Calculated properties

1. ST12 Ge, +3% (100) biaxial strain: LDA median energy of the optical transitions 1.883 eV, energy relative to the unstrained cell 15.23 meV/atom, mean in-plane stress, positive in tension 3.836 GPa
2. thortveitite-type Sc2Ge2O7 [C2/m], at 6 GPa: BEEF-vdW median energy of the optical transitions 8.442 eV